At the HSE06 level, Li_{Ga}-O_{N} in hexagonal gallium nitride (charge 0, spin 1/2, about Cs symmetry, nucleus: N with 4 Ga at 1.95 Å, 3.0 Å from the atom with the most spin) shows an isotropic ¹⁴N hyperfine coupling a of 3.76 MHz, an axial ¹⁴N hyperfine coupling b (A∥ = a + 2b) of 2.61 MHz, a quadrupole coupling eQVzz/h of ¹⁴N of 0.33 MHz, a field-gradient asymmetry η of 0.26, a net spin on the atom (in its Voronoi cell) of 0.045 electrons and a net s spin on the atom (in its PAW sphere) of 0.002 electrons.
At the HSE06 level, Be_{B}-N_{B} in h-boron nitride (P6₃/mmc) (at the measured lattice, charge 0, spin 1/2, about Cs symmetry, nucleus: N with 1 N at 1.38 Å and 2 B at 1.46 to 1.48 Å, 1.38 Å from the atom with the most spin) shows an isotropic ¹⁴N hyperfine coupling a of -0.53 MHz, an axial ¹⁴N hyperfine coupling b (A∥ = a + 2b) of 4.67 MHz, a quadrupole coupling eQVzz/h of ¹⁴N of 5.21 MHz, a field-gradient asymmetry η of 0.29, a net spin on the atom (in its Voronoi cell) of 0.073 electrons and a net p spin on the atom (in its PAW sphere) of 0.039 electrons.
At the HSE06 level, Mg_{Al}-V_{N} in 2H-aluminum nitride (charge -1, spin 1/2, about Cs symmetry, nucleus: N with 3 Al at 1.85 Å and 1 Mg at 2.07 Å, 4.87 Å from the atom with the most spin) shows an isotropic ¹⁴N hyperfine coupling a of 3.61 MHz, an axial ¹⁴N hyperfine coupling b (A∥ = a + 2b) of 0.32 MHz, a quadrupole coupling eQVzz/h of ¹⁴N of -0.45 MHz, a field-gradient asymmetry η of 0.36, a net spin on the atom (in its Voronoi cell) of 0.007 electrons and a net s spin on the atom (in its PAW sphere) of 0.001 electrons.
At the HSE06 level, Si_{N}-Ti_{Si} in β-silicon nitride (P6₃/m) (charge +3, spin 1, on the N site with 3 Si at a mean 1.74 Å, about Cs symmetry, nucleus: N with 3 Si at 1.74 to 1.78 Å and 1 Ti at 2.59 Å, 2.59 Å from the atom with the most spin, mean of 2 alike) shows an isotropic ¹⁴N hyperfine coupling a of 2.32 MHz, an axial ¹⁴N hyperfine coupling b (A∥ = a + 2b) of 0.39 MHz, a quadrupole coupling eQVzz/h of ¹⁴N of -1.69 MHz, a field-gradient asymmetry η of 0.46, a net spin on the atom (in its Voronoi cell) of 0.018 electrons and a net s spin on the atom (in its PAW sphere) of 0.001 electrons.